DFT results

Crystal & Space group & Functional & Result \\
\hline
YIr₂B₂ & Fddd & DFT-r2SCAN & density 11.28 g/cm³; energy above competing phases -20 meV/atom; cohesive energy 6.99 eV/atom; states at Fermi level 0.42 per eV per atom \\
half-Heusler ScPtSb & - & r2SCAN+rVV10 & density 9.47 g/cm³; energy above competing phases -250 meV/atom; cohesive energy 5.67 eV/atom \\